FeIr4In3 in P4/mmm (-1.2% biaxial strain in the (001) plane) was studied in GAM (remark: doubtful: it relaxed to a cell whose proportions differ from the given one's by over 8%), where its atomic volume equals 16 Å3/atom. Co<sub>3</sub>Ni<sub>4</sub> in R3 (shear strain of +1.5% between the [1-100] and [0001] directions) was studied in WC, where its net magnetization equals 1.1 Bohr magnetons per atom.